clean (0001) surface of ruthenium in comparison with amorphous SiO₂ bearing 4.1 OH per square nanometer, initial uptake of triethylaluminium after the inhibitor aniline (100 Pa; a layer with a one-molecule gap in each cell wherever it stays), P_prec = 10 Pa / transition-state theory on rev-vdW-DF2//r2SCAN+rVV10 (no better than guessing on published processes) (remark: this method missed its lab check on sticking probabilities; first steps on ideal surfaces, not a film's selectivity; one patch of a glass that a learned potential made; the slab has a lower form; this approach missed its lab check on selectivity; uptake on Ru(0001) may be too high) / base-10 logarithm of the uptake rate on Ru(0001) relative to SiO₂ at 150 °C 0.0 / base-10 logarithm of the uptake rate on Ru(0001) relative to SiO₂ at 250 °C 0.0 / base-10 logarithm of the uptake rate on Ru(0001) relative to SiO₂ at 350 °C -0.1